When LaPdAs2 (P4/nmm, tetragonal) is calculated with r²SCAN, the nearest-neighbour Pd–As distance is 2.55 Å, the closest As–As contact distance is 2.92 Å and the nearest-neighbour La–As distance is 3.16 Å.